DFT results

the step in which adsorbed CH3C(C)CH3 and adsorbed O react to give adsorbed CH3C(C)CH2 and adsorbed OH on Ru(0001) was studied in r2SCAN+rVV10//rev-vdW-DF2 (remark: not checked against measurements), where its surface reaction energy ΔE, each adsorbate in its own cell equals 0.42 eV.